{"compound": "SnSi2Ge3", "space_group": "Imm2", "system": "(010) surface plane, slab thickness 18.2 Å, H-passivated", "method": "PBE0@PBE", "computed minimum vertical band gap [eV]": 1.744}
{"compound": "Pb3S2Se", "space_group": "P-3m1", "system": "(11-20) surface plane, 4.2 Å slab", "method": "HSE06", "computed minimum vertical band gap [eV]": 2.503}